First-principles data

When the reaction [C6H5N]H* + MoO2(acac)2 → [C6H5N]MoO2(acac)* + Hacac (MoO2(acac)2 = bis(acetylacetonato)dioxomolybdenum) at a full inhibitor layer of aniline (bound by aniline + OH* → C6H6N* + H2O; 4.5 per nm²), less one molecule per cell, on amorphous Al2O3 with 7.2 OH per nm² (1.11 nm² cell, gas at 10 Pa) is calculated with transition-state theory on rev-vdW-DF2//r²SCAN+rVV10 (remark: not checked against measurements; crowded by its periodic images; one patch of a glass that a learned potential made; the slab has a lower form; with estimated vibrations), the log10 of net reaction events per site per second at 150 °C, disregarding competing reactions is -15.6, the log10 of net reaction events per site per second at 250 °C, disregarding competing reactions is -13.5 and the log10 of net reaction events per site per second at 350 °C, disregarding competing reactions is -12.0.
We ran transition-state theory on HSE06-D3(BJ)//r²SCAN+rVV10 on the reaction [C7H5O2]* + Ru(EtCp)2 → EtCp* + [C7H5O2]Ru(EtCp) (Ru(EtCp)2 = bis(ethylcyclopentadienyl)ruthenium) at a full inhibitor layer of benzoic acid (bound by PhCOOH + OH* → C7H5O2* + H2O; 3.4 per nm²) on amorphous SiO$_2$ film surface with an areal OH density of 4.1/nm² (1.45 nm² supercell, gas pressure 10 Pa) (remark: not checked against measurements; from a constrained structure, not a true saddle; one patch of a glass that a learned potential made; the final products' energy is unknown; the slab has a lower form; with estimated vibrations) and found that its log10 of net reaction events per site per second at 150 °C, disregarding competing reactions is -63.7, its log10 of net reaction events per site per second at 250 °C, disregarding competing reactions is -52.2 and its log10 of net reaction events per site per second at 350 °C, disregarding competing reactions is -44.3.